Computed values

Crystal & Symmetry & System & Functional & Remark & Lowest resonance frequency in phonon scattering from the phase shifts, including broad resonances [THz] \\
\hline
α-aluminum(III) oxide & R-3c, #167 & Si interstitial defect, net charge +2 e & HSE06 (partly with r²SCAN force constants) + T-matrix & not checked against measurements; the defect's scattering is probably a little low; a charged defect's resonance can depend on the cell's size & 4.8 \\